First-principles data

Task: estimate the r²SCAN+U result for spinel CrGeLiO4 in Imma.
Answer: density 4.68 g/cm³ and energy above competing phases -35 meV/atom
When CrGeLiO4 (spinel, Fd-3m) is measured, the density is 4.72 g/cm³ (X-ray density).

Q: What does DFT (r2SCAN) give for Ni2Si2Sr in I4/mmm?
A: The density is 5.19 g/cm³, the cohesive energy is 4.65 eV/atom and the states at Fermi level is 0.57 per eV per atom.

Q: What does DFT (r2SCAN) give for Ca6InO2Sb in Fm-3m?
A: The density is 3.77 g/cm³, the cohesive energy is 4.10 eV/atom and the states at Fermi level is 0.017 per eV per atom.

Task: estimate the DFT (r2SCAN) result for MnTh2N3 in Immm.
Answer: density 10.76 g/cm³, energy above competing phases -15 meV/atom, cohesive energy 6.48 eV/atom and states at Fermi level 0.25 per eV per atom
As measured, it has a density of 10.796 g/cm³ (from lattice constants).

Q: What does DFT (PBE) give for cubic H3La?
A: The density is 5.46 g/cm³, the energy above competing phases is -21 meV/atom, the cohesive energy is 3.33 eV/atom and the states at Fermi level is 0.02 per eV per atom.
In experiments on it, the density is 5.36 g/cm³ (face-centred cubic).

Q: What does r²SCAN+rVV10 give for BrOY in P4/nmm?
A: The density is 5.08 g/cm³, the energy above competing phases is -109 meV/atom and the cohesive energy is 6.16 eV/atom.

Q: What does DFT (r2SCAN) give for C4MoReW2 in Pmm2?
A: The density is 14.12 g/cm³, the energy above competing phases is 15 meV/atom, the cohesive energy is 7.55 eV/atom and the states at Fermi level is 0.16 per eV per atom.

Task: estimate the DFT (r2SCAN) result for Al12CaO19 in P63/mmc.
Answer: density 3.80 g/cm³, energy above competing phases 2 meV/atom and cohesive energy 6.41 eV/atom
As measured, it has a density of 3.79 g/cm³.

Q: What does DFT (r2SCAN) give for Li2O5Si2 in Ccc2?
A: The density is 2.46 g/cm³, the energy above competing phases is -2 meV/atom and the cohesive energy is 5.80 eV/atom.
When it is measured, the density is 2.454 g/cm³ (orthorhombic).

Q: What does DFT (r2SCAN) give for La2MoO6 in I-42m?
A: The density is 5.23 g/cm³, the energy above competing phases is 84 meV/atom and the cohesive energy is 6.49 eV/atom.

Q: What does DFT (PBE) give for niggliite (PtSn)?
A: The density is 12.47 g/cm³, the energy above competing phases is -91 meV/atom, the cohesive energy is 4.92 eV/atom and the states at Fermi level is 0.38 per eV per atom.
As measured, it has a density of 13.18 g/cm³ (niggliite, nickeline group).

Task: estimate the r²SCAN+rVV10 result for Na2Se3Sn in Cc.
Answer: density 3.70 g/cm³ and cohesive energy 3.20 eV/atom
Measurements on Na2Se3Sn (orthorhombic) find a density of 3.86 g/cm³ (single crystal, calculated from X-ray cell).